Simulation summary

| Crystal | Space group | System | Method | 50% quantile of the κL-weighted phonon frequency distribution for a 100 nm grain size [cm-1] | 90% quantile of the κL-weighted phonon frequency distribution for a 100 nm grain size [cm-1] |
|---|---|---|---|---|---|
| GaCa3Na3P4 | P6_3mc | at 600 K | r2SCAN | 49 | 182 |
| spinel CoFe2O4 | Fd-3m | at 600 K | r2SCAN+U | 91 | 245 |
| CdAsP | I2_12_12_1 | at 600 K | r2SCAN | 46 | 106 |
| GaSe2 | P1 | at 600 K | r2SCAN+rVV10 | 46 | 97 |
| InCoTeO6 | P312 | at 300 K | r2SCAN+U | 106 | 261 |
| Ga3CuAs2Se2 | P-4m2 | at 600 K | r2SCAN | 62 | 110 |
| La3TeO9B | P6_3 | at 600 K | r2SCAN | 51 | 215 |
| PtSe2F | P-1 | at 300 K | r2SCAN+rVV10 | 54 | 126 |
| Mg2VO3 | Immm | at 600 K | r2SCAN+U | 195 | 368 |
| MgS | R3m | at 600 K | r2SCAN | 113 | 205 |
| CsPdF3 | Pm-3m | at 300 K | r2SCAN | 98 | 184 |
| CuAu-ordered CuInTe2 | P-4m2 | at 300 K | r2SCAN+rVV10 | 46 | 88 |